Simulation summary

Task: estimate the r2SCAN meta-GGA result for amorphous Y61Al39 oxide (remark: a learned potential made the glass).
Answer: static dielectric constant 14.2

Task: estimate the r2SCAN with HSE06's shift result for amorphous 37Al2O3–63TiO2 (mol%) (remark: a learned potential made the glass).
Answer: calculated Tauc gap 4.23 eV and refractive index at 633 nm 2.043

Task: estimate the r2SCAN+rVV10 result for amorphous In64Zn36 oxide (remark: a learned potential made the glass).
Answer: density 6.553 g/cm³, Young's modulus 102 GPa, mean coordination of the cations 5.12, mean bond length 2.111 Å and formation energy -1.70 eV/atom

Q: What does r2SCAN meta-GGA give for amorphous 66.3HfO2–28.4SrO–5.3Al2O3 (mol%) (remark: a learned potential made the glass)?
A: The static dielectric constant is 14.8.

Q: What does r2SCAN meta-GGA give for a-Ge27Sb17Te56 (remark: a learned potential made the glass)?
A: The static dielectric constant is 36.4.

Q: What does r2SCAN+rVV10 give for a-SiO0.27N1.153 (remark: a learned potential made the glass)?
A: The density is 2.997 g/cm³, the Young's modulus is 238 GPa, the mean coordination of the cations is 4.02, the mean bond length is 1.725 Å and the formation energy is -1.38 eV/atom.

Task: estimate the r2SCAN+rVV10 result for a-Ge40Si21Te21Se18 (remark: a learned potential made the glass).
Answer: density 4.619 g/cm³, Young's modulus 41.8 GPa, mean coordination 3.23, mean bond length 2.493 Å and formation energy 0.0128 eV/atom

Q: What does r2SCAN meta-GGA give for amorphous La24Te76 oxide (remark: a learned potential made the glass)?
A: The static dielectric constant is 20.3.

Q: What does r2SCAN with HSE06's shift give for amorphous Ba50Hf27Ta23 oxide (remark: a learned potential made the glass)?
A: The calculated Tauc gap is 5.35 eV and the refractive index at 633 nm is 1.901.

Q: What does r2SCAN meta-GGA give for a-Si39C35H16O10 (2.355 g/cc) (remark: a learned potential made the glass)?
A: The static dielectric constant is 7.84.

Q: What does r2SCAN meta-GGA give for amorphous 60.1ZnO–21In2O3–18.9Ga2O3 (mol%) (remark: a learned potential made the glass)?
A: The static dielectric constant is 13.9.

Task: estimate the a learned potential result for a-Si18As7Se40.5S34.5.
Answer: density 2.819 g/cm³, number density 31.82 atoms/nm³ and mean coordination 2.437

Task: estimate the r2SCAN meta-GGA result for amorphous 82HfO2–12.4Al2O3–5.6TiO2 (mol%) (remark: a learned potential made the glass).
Answer: static dielectric constant 18.1

Q: What does r2SCAN with HSE06's shift give for amorphous 58.6ZrO2–14.9La2O3–13.8TiO2–12.6SiO2 (mol%) (remark: a learned potential made the glass)?
A: The calculated Tauc gap is 4.66 eV and the refractive index at 633 nm is 2.081.

Q: What does HSE06 hybrid DFT give for amorphous 34.2Al2O3–65.8SiO2 (mol%) (remark: a learned potential made the glass)?
A: The calculated gap with tail states is 5.70 eV.

Q: What does r2SCAN meta-GGA give for a-Si0.59Sr0.24B0.17O0.607N0.712 (remark: a learned potential made the glass)?
A: The static dielectric constant is 8.68.